DFT results

Calculations on the rhombohedral SSeSn<sub>2</sub>(11-20) surface (space group R-3m) (4.2 Å film) with DFT (PBE) yield an electron affinity of 3.5 eV.
With hybrid DFT (HSE06), we obtain for the (001) surface plane of titania(B) (12.4 Å film) an electron affinity of 3.7 eV. In experiments on TiO2 (phase not stated), the electron affinity is 3.9 eV.